Computed values

rev-vdW-DF2 run on ordered WS0.5Se1.5 in Imm2, no. 44, neutral tungsten self-interstitial, 24-site supercell, all Δμ = 0 relative to the elemental phases (remark: doubtful: it includes the strain energy of another functional's geometry) finished: formation enthalpy = 4.4 eV
r2SCAN meta-GGA run on Al5W2 in P4/mbm, no. 127, (100)-oriented surface, t_film = 18.2 Å finished: ⟨dNN⟩ = 2.659 angstrom, slab thickness d between the centres of the outermost atoms = 17.32 angstrom, minimum distance between any two atoms = 2.575 angstrom
HSE06 hybrid DFT run on Sn4Pt3La2Mg in C222, no. 21, bismuth at the tin position (site 3 of 3), 1-in-12 replacement finished: density of states within about 0.4 eV of the Fermi energy = 0.300 states/eV per atom
r2SCAN meta-GGA run on AlPt2MgBa in I-4m2, no. 119, (100)-oriented surface, t_film = 4.3 Å finished: E_surf = 0.9 J/m^2
PET-MAD-S 1.6 (machine-learned potential) run on Hf4ZrN4 in I4/m, Ti substituting for Hf, 1 in 16 finished: ΔE_sub = -0.1 eV
r2SCAN meta-GGA run on MnZn2AgS4 in I-42m, no. 121, aluminum at the zinc position, 1-in-8 replacement finished: density of states within about 0.4 eV of the Fermi energy = 0.270 states/eV per atom, spin polarization near the Fermi level = 94.83 %, M_tot per cell = 17 Bohr magnetons, largest single-site spin moment (m_max) = 4.067 Bohr magnetons
r2SCAN+SOC run on In2Ga3Sb5 in F222, S substituting for Sb (next to 4 Ga and 2 Sb), 1 in 15 (remark: doubtful: it includes the strain energy of another functional's geometry) finished: ΔE_sub = -0.5 eV
r2SCAN meta-GGA run on titanium trialuminide (TiAl3) in C2/m, no. 12, zirconium at the titanium position, 1-in-9 replacement finished: cell parameter a = 5.060 angstrom, unit-cell parameter b = 2.923 angstrom, c-axis lattice parameter = 9.149 angstrom, average distance from the dopant site to its 12 nearest neighbors = 2.914 angstrom, lattice volume change on a per-atom basis = 1.358 %